Calculated properties

Task: estimate the DFT-r2SCAN result for an O atom (bonded to 2 In and 1 Ga; 3.50 Å from the defect) at interstitial H (charge +1; as a hydroxyl; nearest metals In at 2.7 Å, Ga at 2.9 Å, In at 2.9 Å, Ga at 3.2 Å and Ga at 3.3 Å) in amorphous oxide with a metal composition of In:Ga:Zn = 1:2:1 (remark: not checked against measurements; a learned potential made the glass; includes a lasting rearrangement of the glass; without the cell's charged background, about 0.2 eV higher per unit of positive charge; with the core hole its sign may differ).
Answer: initial-state O 1s binding-energy shift (relative to its element's mean in the defect-free film) -0.44 eV and initial-state O 1s binding-energy shift (relative to the same atom without the defect) -0.42 eV

Q: What does HSE06 on r²SCAN geometries (VASP) give for Te on As's site at the coherent twin boundary on (111) in BAs (F-43m) (a rotation twin, charge +1, relative to its site in the bulk on the polar fault's lower-energy side) (remark: not checked against measurements; uncertain by about 0.005 eV from the potential step across the fault)?
A: The site energy (1.1 Å from the fault's middle towards the cation face, in hexagonal stacking) is -0.024 eV and the site energy (1.7 Å from the fault's middle towards the anion face, in cubic stacking) is -0.019 eV.

Q: What does DD-PBE0 give for N on O's site in amorphous In-Zn oxide (In:Zn = 5:1) (at an O site originally bonded to In at 2.09 Å, In at 2.10 Å, In at 2.16 Å, Fermi level at the conduction band minimum, against ½N2 and ½O2) (remark: a learned potential made the glass; not checked against measurements, and a related check on crystals missed; a single hole may be bound too weakly; one site in one model; may include the glass's own relaxation)?
A: The formation energy (charge 0) is 5.03 eV.

Q: What does rev-vdW-DF2//r²SCAN+rVV10 give for a full inhibitor layer of pyrrole (bound by pyrrole + OH* → C4H4N* + H2O) on amorphous SiO2 with 4.1 OH per nm² (1.45 nm² cell, 2.8 molecules per nm²) (remark: r2SCAN+rVV10 missed its lab check on layers' densities and losses; one patch of a glass that a learned potential made; the full layer is unfavourable at 200 °C and 100 Pa; the slab has a lower form; this layer may not form)?
A: The mean reaction energy per molecule is 0.51 eV and the reaction energy of putting back the most weakly held molecule is 0.73 eV.

Q: What does LDA on r²SCAN+rVV10 geometries give for a T-phase (P42/nmc) HfO2 (101) film with 6 layers of metal ions and vacuum on both sides (indexed on a 3.6 × 3.6 × 5.2 Å cell, bare, doped with 2 N for O and 1 O vacancy per 45 Å² cell, dopants in the middle layers) (remark: not checked against measurements; the doped film is only metastable)?
A: The solution energy (taking up NH3 and giving off H2O) is 2.949 eV per N and the magnitude of the change on doping in the vacuum-level step is 0.30 eV.

Q: What does transition-state theory on HSE06-D3(BJ)//r²SCAN+rVV10 give for FC6H4NH2 adsorbed on amorphous Si3N4 with surface densities of 4.3 NH2 and 4.3 NH per nm² (1.16 nm² slab cell, gas phase at 10 Pa) (remark: not checked against measurements; one patch of a glass that a learned potential made; the reference surface relaxed to a lower form; the slab has a lower form)?
A: The log10 of the equilibrium fractional coverage by the intact molecule, ignoring reactions (250 °C) is -4.7.

Task: estimate the r²SCAN on r²SCAN+rVV10 geometries result for intact adsorbed EtI on clean Ru(0001) (coverage = 0.99/nm2) (remark: at best metastable, as a reacted form is lower).
Answer: work function with the adsorbate 3.99 eV

Q: What does HSE06 on r²SCAN geometries give for an O atom (bonded to 1 In, 1 Ga and 1 Zn; 2.68 Å from the defect) at interstitial H (charge -1; as H on metal; nearest metals Zn at 1.6 Å, In at 2.1 Å, In at 2.9 Å, In at 3.0 Å and In at 3.1 Å) in amorphous oxide with a metal composition of In:Ga:Zn = 4:2:3 (remark: such values missed their lab check; a learned potential made the glass; usually not the lowest form at this charge)?
A: The quadrupole coupling C_Q of ¹⁷O is 4.85 MHz.

Q: What does PBEsol on r²SCAN+rVV10 geometries give for a free-standing (111) slab of polar orthorhombic (Pca21) Hf0.5Zr0.5O2 with 5 cation layers (alternating hafnium and zirconium planes, polar along c, oxygen atoms added in peroxide form, 1 for every 45 Å² of each face) (remark: not checked against measurements; includes the effect of the field from its faces' net charge)?
A: The excess energy per surface area (mean of both faces, relative to the crystal and free O2 at 0 K) is 1.369 J/m², the energy relative to the bulk monoclinic (P21/c) phase and free O2 at 0 K is 443.1 meV per cation and the energy change from the bare film (per O added as a peroxide, taking up O2, negative if favorable) is 0.054 eV.

Q: What does DFT-HSE06 give for Br adsorbed on free-standing single-layer 2H-WSe2 (remark: such values missed their lab check)?
A: The transition level above valence band (+1/0) is -0.21 eV, the transition level below conduction band (+1/0) is 2.29 eV, the transition level relative to the vacuum level (+1/0) is -5.69 eV, the transition level above valence band (0/-1) is 0.92 eV, the transition level below conduction band (0/-1) is 1.15 eV and the transition level relative to the vacuum level (0/-1) is -4.55 eV.

Q: What does r²SCAN+rVV10 give for polar orthorhombic (Pca21) HfO2 with Sr on 3.12% of the cation sites and compensating vacancies on 1.56% of the O sites ((111) layer under equibiaxial strain of -3%, one Hf31SrO63 special quasi-random cell, domain-wall-free switching through Pbcm with oxygen displaced across the cation layers)?
A: The mean travel of the anions relative to the cations is 0.630 Å and the effective charge of an anion over its travel is -2.03 e.

Task: estimate the scalar-relativistic r²SCAN result for an isolated pair of neutral Ne and Se atoms (lowest electronic state found).
Answer: highest occupied orbital energy (1.6 Å apart) -5.60 eV, highest occupied orbital energy (1.8 Å apart) -5.83 eV, highest occupied orbital energy (2 Å apart) -5.62 eV, highest occupied orbital energy (2.2 Å apart) -5.73 eV, highest occupied orbital energy (2.4 Å apart) -5.82 eV and highest occupied orbital energy (2.6 Å apart) -5.88 eV

Q: What does HSE06 (relaxed in HSE06) give for one N atom replacing one O atom in amorphous In-Ga-Zn oxide (In:Ga:Zn atomic ratio 3:1:2) (O site, original bond lengths Ga–O 1.85 Å, Zn–O 2.02 and 2.05 Å, In–O 2.11 Å, EF at the CBM, referenced to ½N2 and ½O2) (remark: a learned potential made the glass; not checked against measurements, and a related check on crystals missed; one site in one model)?
A: The formation energy (charge 0) is 4.89 eV and the formation energy (charge -1) is 4.11 eV.

Task: estimate the LAK on r²SCAN geometries result for a Zn atom (bonded to 4 O; 3.06 Å from the defect) at interstitial H (charge +1; as a hydroxyl; nearest metals Zn at 2.4 Å, Ga at 2.4 Å, In at 2.7 Å, Zn at 3.1 Å and In at 3.1 Å) in amorphous oxide with a metal composition of In:Ga:Zn = 1:3:2 (remark: such values missed their lab check; a learned potential made the glass).
Answer: quadrupole coupling C_Q of ⁶⁷Zn -13.5 MHz

Task: estimate the TASK on r²SCAN geometries result for the intrinsic stacking fault on (111) in GaSb (F-43m) (under 2% compressive biaxial strain in the plane, repeated every 50 Å) (remark: not checked against measurements; a shift away from the gap comes only from the repetition).
Answer: computed band gap narrowing 0.011 eV, valence band edge relative to the perfect crystal's 0.020 eV and conduction band edge relative to the perfect crystal's 0.009 eV

Task: estimate the RPBE//rev-vdW-DF2 result for the reaction Mo(EtCp)* + O* → Mo* + cyclo[C(CH2CH3)(O)CHCHCHCH]* on Mo(110) (remark: a lower path, on which other bonds change too, may exist).
Answer: activation barrier from the separately adsorbed reactants 2.56 eV